DFT results

With r²SCAN, we obtain for YGeO [P4/nmm] a bulk modulus of 94 GPa.
With r²SCAN+rVV10, we obtain for HfSc2Se5 [C2/m] a bulk modulus of 47 GPa.
With r²SCAN, we obtain for NiLuEr [Pnma] a bulk modulus of 69 GPa.
Calculations on BeGaAsTe [R3m] with r²SCAN+rVV10 yield a bulk modulus of 67 GPa.
Calculations on Al2Ga3La3O12 [Ia-3d] with r²SCAN yield a bulk modulus of 166 GPa.
Calculations on Be3Cu2Pd [P-3m1] with r²SCAN yield a bulk modulus of 163 GPa.
With r²SCAN+rVV10, we obtain for Al2Y2SrGe2Te3 [Cm] a bulk modulus of 48 GPa.
Calculations on HfSi2P4 [R3m] with r²SCAN yield a bulk modulus of 37 GPa.